{"compound": "TaSn", "system": "film, in (001) orientation,, with a thickness of about 11 Å", "method": "PBEsol", "work function [eV]": 4.14}
{"compound": "LaInO", "space_group": "P4/nmm", "system": "(100) surface, 10.1 Å film", "method": "BLYP", "work function [eV]": 2.01}